Simulation summary

Compound & Space group & Theory & Result \\
\hline
Sc$_6$InBi & P4/mmm & r2SCAN & Sc 3d contribution to N(E$_F$) in states per eV per Sc atom 0.75; In 5s contribution to N(E$_F$) in states per eV per In atom 0.006; In 5p contribution to N(E$_F$) in states per eV per In atom 0.24; Bi 6s contribution to N(E$_F$) in states per eV per Bi atom 0.006; Bi 6p contribution to N(E$_F$) in states per eV per Bi atom 0.11 \\
CoNiPd$_4$ & Cmmm & r2SCAN & Co 3d contribution to N(E$_F$) in states per eV per Co atom 0.89; Ni 3d contribution to N(E$_F$) in states per eV per Ni atom 1.48; Pd 4d contribution to N(E$_F$) in states per eV per Pd atom 0.49 \\
PdIn & Cmcm & r2SCAN & Pd 4d contribution to N(E$_F$) in states per eV per Pd atom 0.19; In 5s contribution to N(E$_F$) in states per eV per In atom 0.087; In 5p contribution to N(E$_F$) in states per eV per In atom 0.32 \\
Ca$_2$Cu$_7$Al$_3$ & P2/m & r2SCAN & Ca 3d contribution to N(E$_F$) in states per eV per Ca atom 0.47; Cu 3d contribution to N(E$_F$) in states per eV per Cu atom 0.11; Al 3p contribution to N(E$_F$) in states per eV per Al atom 0.65 \\
YSn3 & I4/mmm & r2SCAN & Y 4d contribution to N(E$_F$) in states per eV per Y atom 0.61; Sn 5s contribution to N(E$_F$) in states per eV per Sn atom 0.10; Sn 5p contribution to N(E$_F$) in states per eV per Sn atom 0.42 \\
K$_3$Zn$_4$F$_{12}$ & Im$\bar{3}$m & r2SCAN & Zn 3d contribution to N(E$_F$) in states per eV per Zn atom 0.54; F 2p contribution to N(E$_F$) in states per eV per F atom 0.31 \\
K$_2$SrSn$_4$ & C2/c & r2SCAN & Sr 4d contribution to N(E$_F$) in states per eV per Sr atom 0.098; Sn 5s contribution to N(E$_F$) in states per eV per Sn atom 0.019; Sn 5p contribution to N(E$_F$) in states per eV per Sn atom 0.15 \\
VCrRh$_2$ & P4/mmm & r2SCAN & V 3d contribution to N(E$_F$) in states per eV per V atom 1.17; Cr 3d contribution to N(E$_F$) in states per eV per Cr atom 0.61; Rh 4d contribution to N(E$_F$) in states per eV per Rh atom 0.32 \\
YScRhCu & F$\bar{4}$3m & r2SCAN & Y 4d contribution to N(E$_F$) in states per eV per Y atom 0.69; Sc 3d contribution to N(E$_F$) in states per eV per Sc atom 0.67; Rh 4d contribution to N(E$_F$) in states per eV per Rh atom 0.33; Cu 3d contribution to N(E$_F$) in states per eV per Cu atom 0.12 \\
VCr$_2$Si & P4$_2$/mmc & r2SCAN & V 3d contribution to N(E$_F$) in states per eV per V atom 0.73; Cr 3d contribution to N(E$_F$) in states per eV per Cr atom 0.76; Si 3p contribution to N(E$_F$) in states per eV per Si atom 0.092 \\
Ti$_2$Bi & Cmcm & r2SCAN & Ti 3d contribution to N(E$_F$) in states per eV per Ti atom 1.01; Bi 6s contribution to N(E$_F$) in states per eV per Bi atom 0.027; Bi 6p contribution to N(E$_F$) in states per eV per Bi atom 0.098 \\
ScRh$_3$Si$_2$ & Imma & r2SCAN & Sc 3d contribution to N(E$_F$) in states per eV per Sc atom 0.34; Rh 4d contribution to N(E$_F$) in states per eV per Rh atom 0.13; Si 3p contribution to N(E$_F$) in states per eV per Si atom 0.10 \\